Calculated properties

Hf2 Se4 Ta1 Te2 (No. 156), -1% uniaxial strain parallel to [1$\bar{1}$00] | HSEsol+SOC | calculated band gap E$_g$: 0.00 eV
Cd1 Hg2 Se1 Te2 (No. 156) | SCAN+rVV10 | ΔH$_f$: -0.24 eV atom⁻¹
F6 Rh1 Zn1 (No. 148), (0001) plane strained biaxially by +2.4%, remaining dimensions unchanged | HISS | net magnetization: 0.12 μ_B/atom
MoWAl (Fmm2) | PBEsol | density of electronic states g(E) within roughly 0.2 eV on either side of the Fermi level: 0.754 states/eV per atom | Voigt–Reuss–Hill shear modulus: 92.02 GPa | Young's modulus (Voigt–Reuss–Hill average): 241.5 GPa | Voigt-Reuss-Hill Poisson ratio ν$_{VRH}$: 0.312 | longitudinal acoustic velocity (polycrystalline average): 5.508 km/s | S-wave velocity of the polycrystalline material: 2.879 km/s
Cu3 Na1 O2 (No. 3) | PBEsol (remark: doubtful) | ε(0): 12.3
F6 Zn1 Zr1 (No. 148) | r2SCAN+D3(BJ) | lowest q = 0 optical phonon frequency ν$_{opt}$ (minus sign if imaginary): 111.1 cm-1 | one-third of the trace of the high-frequency dielectric tensor: 2.303 | n$_{avg}$ (long-wavelength limit, mean over directions): 1.518 | birefringence (n$_e$ − n$_o$): 0.015
Ru2 Y2 Zn1 (No. 71), +3.6% shear deformation between [010] and [100] | HSE06 | density of electronic states g(E) within roughly 0.2 eV on either side of the Fermi level: 0.454 states/eV per atom | elastic strain energy: 3.514 meV atom⁻¹ | shear stress σ$_s$: 1.564 GPa
Al1 Cr1 (No. 221) | rSCAN (remark: not the ground state) | density of electronic states g(E) within roughly 0.2 eV on either side of the Fermi level: 0.324 states/eV per atom | Fermi-surface average of v$_F$: 4.502 10⁵ m/s | spin polarization around the Fermi energy: -57.39 % | maximum local spin moment: 2.627 μ_B
Au2 Ga1 Sr1 Zn1 (No. 119) | PBEsol (remark: without LO-TO splitting) | highest optical phonon frequency at Γ: 167 cm-1
Ir1 La1 Y1 Zn1 (No. 216) | PBEsol+SOC | ΔH$_f$: -0.49 eV atom⁻¹
Mg7 Se2 Te5 (No. 160), +3.6% shear deformation between [11$\bar{2}$0] and [0001] | HSE06 | calculated E$_g$^dir: 2.674 eV | elastic strain energy: 1.569 meV atom⁻¹ | shear stress σ$_s$: 0.444 GPa
As6 Ga1 Hf4 Pb1 (No. 121) | PBEsol | volume: 19.2 A^3/atom
Ge1 Li1 Os1 Ta1 (No. 216) | PBEsol | lowest q = 0 optical phonon frequency ν$_{opt}$ (minus sign if imaginary): 174.2 cm-1 | one-third of the trace of the high-frequency dielectric tensor: 21.48 | n$_{avg}$ (long-wavelength limit, mean over directions): 4.635 | birefringence (n$_e$ − n$_o$): 0.000
Cd1 Mg1 O2 (No. 160) | r2SCAN | volume: 14.0 A^3/atom
Al1 S1 Te1 (No. 63), at 4.5 GPa | MACE-MPA-0 (machine-learned potential) | volume: 21.8 A^3/atom
B27 TiSi | v2-sregTM | density of electronic states g(E) within roughly 0.2 eV on either side of the Fermi level: 0.293 states/eV per atom
Ca3Mg3La4 (P2/m) | r2SCAN (remark: doubtful: the cells may differ in a second way, such as a distortion that only some of them made, so their differences needn't come from the stated change) | density of electronic states g(E) within roughly 0.4 eV on either side of the Fermi level: 1.120 states/eV per atom | highest Γ-point phonon frequency of the simulation cell: 204.7 cm-1
W2MoS5Se (Cm) | HSE06+D3(BJ) (remark: doubtful) | electron effective mass m*: 0.50 m0
Mg1 Ni2 Sb1 (No. 225) | BEEF-vdW (remark: without LO-TO splitting) | highest optical phonon frequency at Γ: 268 cm-1
Cu2 Mg1 Si1 Te4 (No. 121) | optB88-vdW | ΔH$_f$: -0.19 eV atom⁻¹
Cd1 Hg3 Se2 Te2 (No. 160) | r2SCAN | volume: 32.3 A^3/atom
Mo2 Ta1 V1 (No. 65) | PET-OMat-S (machine-learned potential) | lowest q = 0 optical phonon frequency ν$_{opt}$ (minus sign if imaginary): 93.91 cm-1
Mg2CdZnTe2Se2 (Pmm2) | GW (G0W0@HSE06) | calculated band gap E$_g$: 2.72 eV
Cu1 P1 Ru1 (No. 216) | HSE06 (remark: without LO-TO splitting) | highest optical phonon frequency at Γ: 360 cm-1
C1 Ga1 W2 (No. 160) | optB86b-vdW | density of electronic states g(E) within roughly 0.2 eV on either side of the Fermi level: 0.631 states/eV per atom | Fermi-surface average of v$_F$: 4.344 10⁵ m/s
In1 Ti2 W1 (No. 123), +3% uniaxial strain parallel to [110] | HSE03+SOC | calculated band gap E$_g$: 0.00 eV
Co5 Ga1 Mo1 Rh1 (No. 47) | PBEsol | ΔH$_f$: -0.11 eV atom⁻¹
RbAg3Te2 (P-3m1), -0.8% biaxial strain in the (0001) plane | LDA (remark: doubtful: it relaxed to a cell whose proportions differ from the given one's by over 8%) | elastic strain energy: 0.364 meV atom⁻¹ | average in-plane normal stress (+ tensile, − compressive): -0.224 GPa
Cu1 Nb2 O6 (No. 2) | PBEsol+SOC (remark: not the ground state) | maximum local spin moment: 0.585 μ_B | highest atom-resolved orbital moment m$_L$ in absolute value: 0.039 μ_B
Zr3CuAl3Sn2 (P-62m), on the lattice of Zr3CuAl3Ge2 | optB88-vdW | calculated band gap E$_g$: 0.00 eV
In4BAs3Sb2 (Cm) | HSE06 | volume: 27.2 A^3/atom
Co2 O3 Sr1 (No. 65) | PBEsol+SOC (remark: doubtful) | maximum local spin moment: 1.568 μ_B